Compound  Symmetry  Method  Remark  Result
AlZn₂Ca  No. 63  r2SCAN meta-GGA  -  V/N 19.3 Å³ per atom
RuCoV₆  No. 200  r2SCAN meta-GGA  -  shortest V–V distance 2.31 Å; shortest V–Co distance 2.61 Å; shortest V–Ru distance 2.63 Å
PtRbCsH₂  No. 160  r²SCAN+rVV10 shifted to the HSE06 gap  -  long-wavelength index of refraction 1.90; high-frequency relative permittivity 3.61; index of refraction at 589 nm 2.01; static electronic birefringence 0.098; birefringence at a wavelength of 589 nm 0.154; Abbe's number 10
K3NaHf2S6  C2/m  r²SCAN shifted to the HSE06 gap  -  photon energy hν at the 1 per micron onset of direct absorption 3.59 eV; calculated offset of the absorption onset above the band gap 0.38 eV; photon energy hν at the 10 per micron onset of direct absorption 3.66 eV; direct absorption coefficient at 589 nm 0.00 per μm; limiting efficiency of a 0.5-micrometre-thick solar cell based on the direct absorption spectrum 0.9 %
PuK₂CsO₅  No. 71  r²SCAN shifted to the HSE06 gap  -  a-axis refractive index at 589 nm 2.05; refractive index n along [010] at λ = 589 nm 2.00; refractive index nc at 589 nm 2.01
Zn₁₇Y₂  No. 166  r2SCAN meta-GGA  -  ε″ (interband, 3 eV) 22; ε″ (interband, 5 eV) 5.3
ZnCo₂Zr₈  No. 12  r2SCAN meta-GGA  -  calculated energy gap 0.00 eV
AuCu₃Sc₂  No. 99  r2SCAN meta-GGA  -  density of states at the Fermi energy including spin-orbit interaction 0.33 per eV per atom
Nb6RhGa  Pm-3  r2SCAN meta-GGA  -  bulk modulus 192 GPa
Sc3MgZn2  P4/mmm  r2SCAN meta-GGA  metallic, and in good metals electrons carry most of the heat  bulk-to-shear modulus ratio 1.74; P-wave velocity VP 5.43 km s⁻¹; shear-wave speed cs 3.10 km s⁻¹; Debye velocity 3.44 km s⁻¹; Debye temperature (ΘD) 377 K; κ_min 0.88 W m⁻¹ K⁻¹
Rh4Pt2In2B  I4/mmm  r2SCAN meta-GGA  -  shear modulus of elasticity 78.5 GPa; elastic modulus (E) 210 GPa; Poisson's ratio ν 0.34; crystallographic density Dx 13.1 g/cm³; hydrostatic bulk modulus 218 GPa; universal elastic anisotropy index 0.18
Mg₃Y₃N  No. 227  r2SCAN meta-GGA  -  mean Bader basin volume V_Bader of Y 19.8 Å³; mean Bader basin volume V_Bader of Mg 19.8 Å³; mean Bader basin volume V_Bader of N 18.1 Å³
CdZnIn4O8  R3m  r²SCAN with spin–orbit coupling  -  hole-band spin splitting 0.00 meV; spin-orbit-induced spin splitting in the conduction band 0.00 meV
C12H9Br2NO2S  P-1  r²SCAN+rVV10  -  single-crystal elastic constant C24 6.3 GPa; single-crystal elastic constant C25 0.1 GPa; single-crystal elastic constant C26 0.8 GPa; single-crystal elastic constant C34 2.1 GPa; single-crystal elastic constant C35 -4.6 GPa; single-crystal elastic constant C36 0.5 GPa
RuCaSr  No. 12  r²SCAN+rVV10  -  mean Bader basin volume V_Bader of Sr 26.5 Å³; mean Bader basin volume V_Bader of Ca 35.6 Å³; mean Bader basin volume V_Bader of Ru 38.8 Å³
FeCu₃O₆  No. 65  r²SCAN+U  -  mean Bader basin volume V_Bader of Cu 8.6 Å³; mean Bader basin volume V_Bader of Fe 8.0 Å³; mean Bader basin volume V_Bader of O 10.9 Å³
BaSn₂O₄H₂  No. 11  HSE06 hybrid DFT  -  calculated energy gap 2.65 eV
NpSr₂Cs₃O₆  No. 12  r2SCAN meta-GGA  -  electron mass 5° off the a-axis 9.4 mₑ; electron mass parallel to the b-axis 15 mₑ; electron effective mass at 5° from the normal to the ab plane 16 mₑ
PaFeRa₂O₆  No. 225  r²SCAN+U  -  electron effective mass 6.80 mₑ
ordered PuBr₁.₅Cl₀.₅  No. 12  r²SCAN+U  -  calculated energy gap 0.54 eV
CuTi4S8  F-43m  r2SCAN meta-GGA  -  V/N 18.8 Å³ per atom
LaIr3Sn2  P6/mmm  r2SCAN meta-GGA  -  ε″ (interband, 0.5 eV) 35; ε″ (interband, 0.75 eV) 43; ε″ (interband, 1 eV) 23; ε″ (interband, 1.25 eV) 21; ε″ (interband, 1.5 eV) 22; ε″ (interband, 2 eV) 17
BeNa₂GeO₄  No. 14  HSE06 hybrid DFT  -  calculated smallest valence-to-conduction band separation at the same k-point 5.76 eV; calculated band gap with SOC 5.74 eV
Al₂Pt₉Hf  No. 123  r2SCAN meta-GGA  -  shear modulus of elasticity 97.7 GPa; elastic modulus (E) 259 GPa; Poisson's ratio ν 0.33; crystallographic density Dx 18.1 g/cm³; hydrostatic bulk modulus 247 GPa; universal elastic anisotropy index 0.24
Au₅AgCa₄  No. 123  r2SCAN meta-GGA  -  V/N 22.2 Å³ per atom
MoPbRbO₅  No. 15  r2SCAN meta-GGA  -  g(EF) 0.063 per eV per atom
AgLaCaS₃  No. 63  r2SCAN meta-GGA  -  electron effective mass mn* (density of states) 1.5 mₑ; effective density of states at the conduction band edge at room temperature 4.8e+19 cm⁻³; ΔE to next CB 0.07 eV; effective mass of a hole (m*h) 1.6 mₑ; m*_DOS,h 1.7 mₑ; effective density of states at the valence band edge at room temperature 5.6e+19 cm⁻³
Pd4AlSn  Pnma  r2SCAN meta-GGA  -  Sn 5p orbital occupancy per atom 2.6; mean energy of the filled tin 5p states measured from the Fermi level -3.77 eV
Cs2KCd2Cl7  I4/mmm  r²SCAN+rVV10  -  Cs 5p orbital occupancy per atom 6.0; centroid of the occupied Cs 5p PDOS (E_VBM = 0) -6.19 eV; K 3p orbital occupancy per atom 6.0; centroid of the occupied K 3p PDOS (E_VBM = 0) -11.74 eV; Cd 4d orbital occupancy per atom 10; centroid of the occupied Cd 4d PDOS (E_VBM = 0) -6.64 eV
CrLiP₂Se₆  No. 5  r²SCAN+rVV10  -  mh* (∥ layers) 1.2 mₑ; m*_DOS,h 1.4 mₑ; effective density of states at the valence band edge at room temperature 3.9e+19 cm⁻³; splitting between the top valence band and the next same-spin band 0.27 eV; energy distance to the opposite-spin VBM 0.34 eV
ReCd₃Na₃O₈  No. 166  r2SCAN meta-GGA  -  heat of formation -1.61 eV per atom
MnCd₃Br₈  No. 166  r²SCAN+U+rVV10  -  electron effective mass 0.32 mₑ